According to r2SCAN, interstitial H in amorphous In-Ga-O with an In/Ga atomic ratio of 1/2 (q = +1, O–H group with O–Ga = 1.87, 1.96 Å and H···O = 2.17 Å to the next O) (remark: a learned potential made the glass; this method's wavenumbers just missed their lab check) has an O-H stretching frequency in the harmonic approximation of 3572 cm⁻¹, an O–H bond length of 0.976 Å and a Bader atomic charge of H of 0.64 e.